Computed values

Within DFT (r2SCAN), Ca4CuAl3 (Pmm2) is found to have a width of the hyperbolic frequency range of 0.00 eV and an interband ε_2 averaged over 800–2500 nm of 32. CaNi2Zn4 (I4/mmm) was studied in DFT (r2SCAN), where its width of the hyperbolic frequency range equals 0.00 eV and its interband ε_2 averaged over 800–2500 nm equals 31. Within DFT (r2SCAN), Zr3Ta3FeGa2 (P-62m) is found to have a width of the hyperbolic frequency range of 0.00 eV and an interband ε_2 averaged over 800–2500 nm of 33. Within DFT (r2SCAN), CaYPd4Al2 (P-6m2) is found to have a width of the hyperbolic frequency range of 0.00 eV and an interband ε_2 averaged over 800–2500 nm of 29. Mg9In2Sn (P4/mmm) was studied in DFT (r2SCAN), where its width of the hyperbolic frequency range equals 0.00 eV and its interband ε_2 averaged over 800–2500 nm equals 37. Y3Mg9Ag2 (Immm) was studied in DFT (r2SCAN), where its width of the hyperbolic frequency range equals 0.00 eV and its interband ε_2 averaged over 800–2500 nm equals 43. Nb3V2W2 (C2/m) was studied in DFT (r2SCAN), where its width of the hyperbolic frequency range equals 0.00 eV and its interband ε_2 averaged over 800–2500 nm equals 39. BaAuIn4 (Cmcm) was studied in DFT (r2SCAN), where its width of the hyperbolic frequency range equals 0.00 eV and its interband ε_2 averaged over 800–2500 nm equals 56. Within DFT (r2SCAN), Sr2Pt3InGa4 (P-4m2) is found to have a width of the hyperbolic frequency range of 0.00 eV and an interband ε_2 averaged over 800–2500 nm of 33. Sb3O7 (Imma) was studied in DFT (r2SCAN), where its width of the hyperbolic frequency range equals 1.29 eV and its interband ε_2 averaged over 800–2500 nm equals 0.19. Sc2HfZn8 (C2/m) was studied in DFT (r2SCAN), where its width of the hyperbolic frequency range equals 0.00 eV and its interband ε_2 averaged over 800–2500 nm equals 41. Y4BiS2 (Cmcm) was studied in r2SCAN+rVV10, where its width of the hyperbolic frequency range equals 0.00 eV and its interband ε_2 averaged over 800–2500 nm equals 31. Within DFT (r2SCAN), Cu5Si (pentacopper silicide) (P4/mmm) is found to have a width of the hyperbolic frequency range of 0.00 eV and an interband ε_2 averaged over 800–2500 nm of 44. Mg4In4Sn (I4/mmm) was studied in DFT (r2SCAN), where its width of the hyperbolic frequency range equals 0.00 eV and its interband ε_2 averaged over 800–2500 nm equals 66. Y8CuSe4S3 (R-3m) was studied in DFT (r2SCAN), where its width of the hyperbolic frequency range equals 0.00 eV and its interband ε_2 averaged over 800–2500 nm equals 27. Within DFT (r2SCAN), Y3C5 (P4/mmm) is found to have a width of the hyperbolic frequency range of 0.07 eV and an interband ε_2 averaged over 800–2500 nm of 13. Within r2SCAN+rVV10, NbW3S8 (Pmm2) is found to have a width of the hyperbolic frequency range of 0.16 eV and an interband ε_2 averaged over 800–2500 nm of 2.5. Within DFT (r2SCAN), Ti8Cu3Ag (P4/mmm) is found to have a width of the hyperbolic frequency range of 0.00 eV and an interband ε_2 averaged over 800–2500 nm of 40. Within DFT (r2SCAN), LaAuGa (C2/m) is found to have a width of the hyperbolic frequency range of 0.00 eV and an interband ε_2 averaged over 800–2500 nm of 33. Ba5Zn3 (P4/mmm) was studied in r2SCAN+rVV10, where its width of the hyperbolic frequency range equals 0.00 eV and its interband ε_2 averaged over 800–2500 nm equals 25. LaNi2Ga2 (I4/mmm) was studied in DFT (r2SCAN), where its width of the hyperbolic frequency range equals 0.00 eV and its interband ε_2 averaged over 800–2500 nm equals 31. BaNi2P2 (I4/mmm) was studied in DFT (r2SCAN), where its width of the hyperbolic frequency range equals 0.00 eV and its interband ε_2 averaged over 800–2500 nm equals 14. Within DFT (r2SCAN), Mo2CoNi (Pmmm) is found to have a width of the hyperbolic frequency range of 0.00 eV and an interband ε_2 averaged over 800–2500 nm of 59. Within DFT (r2SCAN), ZrRh3Al2 (P4/mmm) is found to have a width of the hyperbolic frequency range of 0.00 eV and an interband ε_2 averaged over 800–2500 nm of 22.